2H-WSe2 (P63/mmc), Fe substituting for W, 1 in 8 by HSE06 → calculated energy gap between occupied and unoccupied states 0.100 eV, total magnetization of the cell 2 μ_B, largest on-site spin moment 3.096 μ_B
Hg₇SeTe₆ (No. 8) by HSE06 → calculated energy gap between occupied and unoccupied states 0.055 eV
GaBP2 (P3m1), neutral Ga vacancy (site 2 of 2), 32-atom cell by HSE06 → calculated energy gap between occupied and unoccupied states 0.000 eV
rhombohedral BaBiO3 (R-3), P substituting for O, 1 in 18 by PBEsol+D3 → calculated energy gap between occupied and unoccupied states 0.000 eV
ordered GeS₀.₅Se₀.₅ (No. 8), neutral Se monovacancy (site 2 of 4), 48-atom supercell by HSE06 → calculated energy gap between occupied and unoccupied states 0.000 eV
ordered GaTe₀.₃₇₅Se₀.₆₂₅ (No. 6), Br substitutional on Te (site 1 of 3), site fraction 1/6 by r2SCAN-L → calculated energy gap between occupied and unoccupied states 0.000 eV
CdAl4P4Se (R3m), neutral Al-on-P antisite (site 1 of 4), 40-atom cell by r2SCAN → calculated energy gap between occupied and unoccupied states 0.000 eV
ScIn₂N₃ (No. 156), neutral In monovacancy (site 2 of 2), 24-atom supercell by r2SCAN → calculated energy gap between occupied and unoccupied states 0.311 eV
Hf₂Co₁₂Si₇ (No. 174), neutral Co monovacancy (11-fold site), 42-atom supercell by r2SCAN+rVV10 (remark: doubtful: the moment doesn't fit the electron count, so bands are partly filled on this k-mesh) → calculated energy gap between occupied and unoccupied states 0.000 eV
Cu₃TeS₃F (No. 160), neutral native Cu interstitial, 32-atom supercell by vdW-DF3-opt1 → calculated energy gap between occupied and unoccupied states 0.000 eV
In3GaAl4P8 (P3m1), neutral P vacancy (site 3 of 8), 48-atom cell by HSE06 → calculated energy gap between occupied and unoccupied states 0.000 eV, largest on-site spin moment 0.101 μ_B
Cd2SSe (P-4m2), P substituting for Se, 1 in 8 by RS-DDH → calculated energy gap between occupied and unoccupied states 0.000 eV
In₂Ga₃AlP₆ (No. 6), Pb substitutional on Ga (site 2 of 3), site fraction 1/6 by PBEsol+D3 → calculated energy gap between occupied and unoccupied states 0.000 eV
RbSO₄F (No. 2) by optB88-vdW → calculated energy gap between occupied and unoccupied states 2.886 eV
MgLaZnIn (No. 216), Hg substitutional on In, doped with 25% mercury by HSE06 → calculated energy gap between occupied and unoccupied states 0.000 eV
Ga2B2P3Sb (P1), neutral P vacancy (site 2 of 6), 32-atom cell by r2SCAN+rVV10 → calculated energy gap between occupied and unoccupied states 0.000 eV
Ga4AlAs3Sb2 (Cm), neutral Al interstitial, 30-atom cell by PBEsol → calculated energy gap between occupied and unoccupied states 0.000 eV
In₂AlP₂As (No. 156), Cd substitutional on In (site 1 of 4), site fraction 1/16 by HSE06 → calculated energy gap between occupied and unoccupied states 0.000 eV
Th₃N₄ (No. 166), neutral Th monovacancy (6-fold site), 28-atom supercell by HSE06 → calculated energy gap between occupied and unoccupied states 0.000 eV
MgNiP₂O₇ (No. 5), N substitutional on O (site 1 of 4), site fraction 1/21 by DD-RSH-CAM → calculated energy gap between occupied and unoccupied states 4.753 eV, total magnetization of the cell 7 μ_B, largest on-site spin moment 1.861 μ_B
Cu₄Zn₂Sn₂CSe₇ (No. 8), middle dopant pair by WC → calculated energy gap between occupied and unoccupied states 0.000 eV
CoGeO3 (C2/c), neutral O vacancy (site 2 of 3), 40-atom cell by PBEsol → calculated energy gap between occupied and unoccupied states 0.026 eV
TaTe₄ (No. 15), Ag substitutional on Ta, site fraction 1/6 by rev-vdW-DF2 → calculated energy gap between occupied and unoccupied states 0.054 eV
post-titanite CaGe₂O₅, As substitutional on O (site 1 of 4), site fraction 1/20 by HSE06 → calculated energy gap between occupied and unoccupied states 1.017 eV, total magnetization of the cell 1 μ_B, largest on-site spin moment 0.420 μ_B
Ta₄Nb₃N₇ (No. 187) by HSEsol → calculated energy gap between occupied and unoccupied states 0.000 eV
wolframite-type FeVO₄, neutral native O interstitial, 24-atom supercell by PBEsol (remark: not the ground state; doubtful: the moment doesn't fit the electron count, so bands are partly filled on this k-mesh) → calculated energy gap between occupied and unoccupied states 0.000 eV
Hg7Se2Te5 (Cm) by HSE06 → calculated energy gap between occupied and unoccupied states 0.032 eV
ordered Ge₀.₈₇₅Si₀.₁₂₅ (No. 6), neutral Ge monovacancy (site 4 of 14), 32-atom supercell by r2SCAN-L → calculated energy gap between occupied and unoccupied states 0.000 eV
ZrSn₄S₄Se₆ (No. 156), neutral Se monovacancy (site 5 of 6), 45-atom supercell by rVV10 (remark: doubtful: the moment doesn't fit the electron count, so bands are partly filled on this k-mesh) → calculated energy gap between occupied and unoccupied states 0.000 eV
Al3N2P (Cm), Ge substituting for Al (site 5 of 6), 1 in 36 by LDA → calculated energy gap between occupied and unoccupied states 0.000 eV
Rb₂OsF₂Br₄ (No. 12), vanadium substitutional on Os, site fraction 1/4 by HSE06 → calculated energy gap between occupied and unoccupied states 1.659 eV, total magnetization of the cell 7 μ_B, largest on-site spin moment 1.193 μ_B
Hg3Zn3Se2Te4 (Pmm2), neutral Zn-on-Hg antisite (site 2 of 3), 24-atom cell by PBEsol → calculated energy gap between occupied and unoccupied states 0.000 eV